crystal & space group & method & remark & net spin moment [μ_B/atom] \\
\hline
tetragonal Hf$_2$Be$_2$Ga & No. 127 & DFT-r2SCAN & - & 0.0 \\
orthorhombic LaMg$_4$Ir & No. 51 & DFT-r2SCAN & - & 0.0 \\
trigonal Li$_3$HoP$_2$ & No. 164 & DFT-r2SCAN & 4f moments left out & 0.0 \\
maricite-type AgMnVO$_4$ & - & r2SCAN+rVV10 & - & 0.0 \\